First-principles data

Formula & Space group & Functional & Shear modulus μ [GPa] & Modulus of elasticity [GPa] \\
\hline
Ti$_{3}$Zn$_{3}$C & Fd$\bar{3}$m, no. 227 & DFT (r2SCAN) & 98 & 239 \\
Fe$_{4}$RhAl$_{2}$ & R$\bar{3}$m, no. 166 & DFT (r2SCAN) & 78 & 201 \\
CrTi$_{2}$O$_{6}$ & P$\bar{3}$1m, no. 162 & r2SCAN+U+rVV10 & 129 & 325 \\
Tm$_{2}$Te$_{5}$ & Cmcm, no. 63 & r2SCAN+rVV10 & 26 & 67 \\
ZnMo$_{8}$O$_{10}$ & Cc, no. 9 & r2SCAN+U & 71 & 180 \\
Tm$_{7}$TiTa$_{8}$C$_{16}$ & P$\bar{1}$, no. 2 & DFT-PBEsol & 179 & 431 \\
Zn$_{2}$CoTeO$_{6}$ & C2/c, no. 15 & r2SCAN+U & 57 & 149 \\
La$_{4}$P$_{2}$I$_{3}$ & P$\bar{3}$m1, no. 164 & r2SCAN+rVV10 & 17 & 44 \\
BaZnBi2 & I4/mmm & DFT (r2SCAN) & 21 & 53 \\
Ca$_{8}$Mn$_{3}$N$_{8}$ & C2/m, no. 12 & DFT (r2SCAN) & 46 & 116 \\
YNiRuGe$_{2}$ & I$\bar{4}$m2, no. 119 & DFT (r2SCAN) & 72 & 184 \\
Cu$_{2}$Ga$_{2}$TeS$_{3}$ & C2, no. 5 & DFT (r2SCAN) & 35 & 92 \\
YNbN$_{2}$ & P6$_{3}$/mmc, no. 194 & DFT (r2SCAN) & 167 & 409 \\
Yb3B5O12 & Pmna & DFT (r2SCAN) & 119 & 298 \\
Pt$_{3}$Sn$_{2}$OsTe$_{6}$ & P$\bar{3}$m1, no. 164 & r2SCAN+rVV10 & 31 & 79 \\
Dy$_{3}$U$_{2}$Ru$_{4}$ & C2/m, no. 12 & DFT (r2SCAN) & 46 & 121 \\
Ba$_{2}$Lu(BO$_{3}$)$_{2}$Cl & P2$_{1}$/m, no. 11 & r2SCAN+rVV10 & 35 & 93 \\
HfTa$_{2}$C$_{3}$ & P$\bar{3}$m1, no. 164 & DFT-PBEsol & 225 & 544 \\
GeSbSe & C2/m, no. 12 & r2SCAN+rVV10 & 15 & 38 \\
SnC$_{6}$P$_{2}$H$_{18}$Cl$_{4}$ & P2$_{1}$/c, no. 14 & r2SCAN+rVV10 & 6 & 15 \\
La$_{2}$Sc$_{2}$O & P$\bar{3}$m1, no. 164 & DFT (r2SCAN) & 19 & 49 \\
orthorhombic BiFeO$_{3}$ & - & r2SCAN+U+rVV10 & 77 & 204 \\
V$_{2}$P & Pnma, no. 62 & r2SCAN+rVV10 & 118 & 301 \\
PrPdSn & Pnma & DFT (r2SCAN) & 36 & 96 \\
Cs2CO3 & P21/c & r2SCAN+rVV10 & 10 & 28 \\
ThPd5Al2 & I4/mmm & DFT (r2SCAN) & 54 & 146 \\
TmHfN2 & P4/mmm & DFT (r2SCAN) & 176 & 423 \\
Li2BaBi2 & P4/nmm & r2SCAN+rVV10 & 18 & 46 \\
K$_{2}$NaFeO$_{3}$ & P$\bar{1}$, no. 2 & DFT (r2SCAN) & 19 & 50 \\
Na$_{4}$AgCl$_{5}$ & Immm, no. 71 & r2SCAN+rVV10 & 16 & 42 \\
Co$_{2}$Al$_{3}$ & I4/mmm, no. 139 & DFT (r2SCAN) & 101 & 250 \\
Ti2In2N & R-3m & DFT-PBEsol & 56 & 145 \\